PBEsol (partly with r²SCAN force constants) + T-matrix predicts that Cu on Si's site in 3C-SiC [F-43m] (neutral, 3 unpaired electrons) (remark: not checked against measurements; leaves out scattering by the defect's spin or reorientation; from a small supercell, whose images affect the defect strongly) has a lowest resonance frequency of phonon scattering from scattering phase shifts, sharp and broad resonances alike of 5.1 THz.